Calculated properties

At the GGA-PBE level, orthorhombic IrOsYB₂ (Fdd2) shows a calculated density of 11.10 g/cm^3, a formation energy with respect to competing phases of -27 meV/atom, a crystal binding energy relative to isolated atoms of 7.12 eV per atom and an electronic DOS g(EF) of 0.24 per eV per atom.

At the r2SCAN meta-GGA level, orthorhombic IrMnZr₂Si₂ (Pmc2₁) shows a calculated density of 8.35 g/cm^3, a formation energy with respect to competing phases of -15 meV/atom, a crystal binding energy relative to isolated atoms of 6.18 eV per atom and an electronic DOS g(EF) of 0.45 per eV per atom.